Calculated properties

Calculations on the (110) facet of tetragonal Fe3Co2 [P4/mmm] (4.0 Å film) with DFT-PBEsol yield a magnetization M of 2.3 μ_B/atom.
Calculations on tetragonal Rh3Ni4 [I4/mmm] with DFT (LDA) yield a magnetization M of 0.3 μ_B/atom.
Calculations on the (010) facet of monoclinic Cu3O2F2 [P2_1/c] (6.0 Å film) with DFT-PBEsol (remark: doubtful: two programs disagree under PBEsol) yield a magnetization M of 0.1 μ_B/atom.
With DFT-r2SCAN, we obtain for the (001) surface of FePt2Ni6 [C2/m] (14.4 Å film) a magnetization M of 0.9 μ_B/atom.
Calculations on monoclinic Y5IrRhO12 [C2] with DFT-HSE06 (remark: doubtful) yield a magnetization M of 0.1 μ_B/atom.
With DFT-PBEsol, we obtain for the (100) facet of tetragonal Pr2Pt2In [P4/mbm] (3.9 Å film) a magnetization M of 1.0 μ_B/atom.
Calculations on Na2CuF4 [P21/c] with DFT-PBEsol yield a magnetization M of 0.1 μ_B/atom.
With DFT-HSE06, we obtain for tetragonal Ba2VO4 [I4/mmm] a magnetization M of 0.1 μ_B/atom.
Calculations on DyAl2Si2 [P-3m1] with DFT-PBEsol (remark: not the ground state) yield a magnetization M of 0.9 μ_B/atom.
Calculations on a (11-20) film of La2PdCuO6 (about 8 Å thick) with MGGAC yield a magnetization M of 0.1 μ_B/atom.
With DFT-r2SCAN, we obtain for the (10-10) facet of trigonal Mn2AlO6 [P-31m] (16.3 Å film) a magnetization M of 0.6 μ_B/atom.
Calculations on the (0001) facet of A-type Sm2O3 (11.5 Å film) with DFT-PBEsol yield a magnetization M of 2.0 μ_B/atom.
Calculations on the (010) facet of orthorhombic MnAlSi [Pnma] (9.1 Å film) with DFT-r2SCAN (remark: doubtful) yield a magnetization M of 0.3 μ_B/atom.
With AM05, we obtain for the (110) facet of cubic TiTcCoSn [F-43m] (4.3 Å film) a magnetization M of 0.1 μ_B/atom.
Calculations on the (010) facet of orthorhombic Rh2Ni [Pmmn] (9.2 Å film) with DFT-r2SCAN (remark: doubtful) yield a magnetization M of 0.7 μ_B/atom.
With DFT-r2SCAN, we obtain for the (110) facet of orthorhombic TiVO4 [Pmma] (6.6 Å film) a magnetization M of 0.2 μ_B/atom.
Calculations on trigonal CoAuIn [P3m1] with v2-sregTM yield a magnetization M of 0.4 μ_B/atom.
Calculations on CuAl2O4 [Fd-3m] with DFT-r2SCAN yield a magnetization M of 0.1 μ_B/atom.
Calculations on orthorhombic NpSb2 [Cmce] with DFT-HSE06 yield a magnetization M of 1.3 μ_B/atom.
With DFT-PBEsol, we obtain for the (100) facet of tetragonal Ti3Au4Al [I4/mmm] (11.0 Å film) a magnetization M of 0.2 μ_B/atom.
With DFT-HSE06, we obtain for the (11-20) facet of trigonal KGeVCl6 [P312] (6.5 Å film) a magnetization M of 0.2 μ_B/atom.
Calculations on monoclinic CoRu3Ag6Cu6 [Pm] with DFT-PBEsol yield a magnetization M of 0.1 μ_B/atom.
Calculations on the (100) facet of monoclinic ScInCrF6 [C2] (8.7 Å film) with DFT-r2SCAN yield a magnetization M of 0.4 μ_B/atom.
Calculations on ErSCl [Pmmn] with TM yield a magnetization M of 1.0 μ_B/atom.